Simulation summary

- Ti4N5 (I4/m): GFN1-xTB (tight binding) atomic volume 9 Å³ per atom